First-principles data

The La_{Zr}-Vac_{O} associate in m-zirconium dioxide (charge +1, on the O site with 3 Zr at 2.05 to 2.16 Å) was studied in DFT (r2SCAN), where its Bader atomic charge at a single O site (distance to defect centre: 3.1 Å) equals -1.39 e, its Bader atomic charge at a single Zr site (distance to defect centre: 3.1 Å) equals 2.61 e, its Bader atomic charge at a single O site (distance to defect centre: 3.2 Å) equals -1.35 e, its O Bader charge averaged over 2 atoms located 3.3 Å from the center of the defect equals -1.35 e, its Bader atomic charge at a single O site (distance to defect centre: 4.0 Å) equals -1.36 e and its Bader atomic charge at a single Zr site (distance to defect centre: 4.0 Å) equals 2.66 e.

Within r2SCAN+rVV10, a surface Al atom (bonded to 3 N, and to F of the adsorbate; 0.2 Å below the adsorbate-free surface's top heavy atom; one of 2 alike) beside intact adsorbed hexafluoroacetylacetone (enol) on clean AlN(101̄0) (coverage 1.08 per nm²) (remark: at best metastable, as a reacted form is lower) is found to have a shortest Al–N bond of 1.75 Å, a longest Al–N bond length of 1.86 Å and a length of the Al-F bond to the adsorbed species of 1.97 Å.

A substrate-free layer, 0.59 nm thick, parallel to the (001) plane of tantalum arsenide (I4₁md, #109) (4 atomic layers, unlike faces with the top one Ta-terminated, with 8.4 O atoms/nm² adsorbed in an ordered layer on the top face, 300 K, current along the more conductive in-plane <100> axis) was studied in PBEsol on rescaled r2SCAN geometries (remark: not checked against measurements), where its width-normalized ballistic conductance equals 4.28 G₀/nm, its conductance per unit cross-section in the ballistic limit equals 0.569 ×10¹⁵ S/m², its ballistic G/A as a fraction of the bulk value equals 14.0, its CRTA conductivity divided by the bulk value at identical τ equals 15.1 and its ballistic conductance relative to the clean film along the same crystal direction equals 1.24.

An ordered monolayer of the phosphonic acid C10H6F17O3P (R-PO(OH)2 → RPO3H* + ½ H2, R = 1H,1H,2H,2H-perfluorodecyl) on adsorbate-free Cu(110) surface (2.79 molecules per nm², 1 per cell) was studied in optB88-vdW on rev-vdW-DF2 geometries (remark: not checked against measurements; a thicker slab binds a little more weakly), where its energy change per molecule on reaction of the gas with the uncoated surface (negative if energy is released) equals -3.07 eV.